Simulation summary

* yttrium hexaboride in Pm-3m, -2% equibiaxial strain in (110): MVS D(E) averaged from about 0.2 eV below to about 0.2 eV above E_F 0.112 states/eV per atom
* YFe2Al2 in I4/mmm, no spin: r2SCAN-L D(E) averaged from about 0.4 eV below to about 0.4 eV above E_F 1.143 states/eV per atom
* MoRuIrO6 in P-3m1, at 4 gigapascals: MACE-MPA-0 (machine-learned potential) volume per atom 10.0 A^3/atom
* Sr3Sc2O7 in I4/mmm, +1.5% equibiaxial strain in (001): SOGGA theoretical band gap 0.00 eV